First-principles data

* Ni₃Pd₃AgBi [Amm2]: GGA-PBEsol mixing enthalpy with respect to P4/mmm Pd₆AgBi and P4/mmm Ni₆AgBi 32.86 meV/atom, νH 0.375, vL (polycrystal) 4.401 km/s, aggregate shear-wave velocity VS 1.966 km/s, Debye temperature from elastic constants 271.6 K